{"compound": "monoclinic HfO2", "space_group": "P21/c", "system": "vacancy of Hf next to a vacancy of O, charge -1, spin 1/2, on the O site with 3 Hf at a mean 2.08 Å, about C1 symmetry, nucleus: Hf with 7 O at 2.01 to 2.26 Å, 2.12 Å from the atom with the most spin", "method": "r²SCAN on HSE06 geometries", "remark": "this charge is never the stable one; the isotropic part lacks core polarization", "Hf-177 isotropic HFCC [MHz]": -22.8, "dipolar ¹⁷⁷Hf hyperfine coupling constant T (A∥ = a_iso + 2T) [MHz]": -0.83}